Computed values

clean ruthenium (0001) surface, reaction Ru(tmm)(CO)3 → Ru(tmm)(CO)2* + CO* (Ru(tmm)(CO)3 = tricarbonyl(trimethylenemethane)ruthenium) at a full inhibitor layer of pentanenitrile (bound by BuCN → C5H8N* + ½ H2; 2.5 per nm²), less one molecule per cell,, slab cell with a surface area of 1.57 nm² / optB88-vdW//r2SCAN+rVV10 (remark: not checked against measurements; the inhibitors move aside, over an unknown barrier) / energy change of reaction from isolated reactants to adsorbed products -2.72 eV
elementary step MoOBr3* + * → MoOBr2* + Br* on Mo(110) / RPBE//rev-vdW-DF2 (remark: this method puts whole depositions too far uphill) / ΔE_r (each adsorbed species calculated separately) -0.14 eV